First-principles data

Q: What does derived from the filling of voids (a learned potential's choice of filling) give for VBiSrO5 (Pbca) (element: Li)?
A: The Li intercalation capacity is 8 mAh/g.

Task: estimate the r2SCAN+U result for NiWO4 (P2/c).
Answer: Li intercalation capacity 85 mAh/g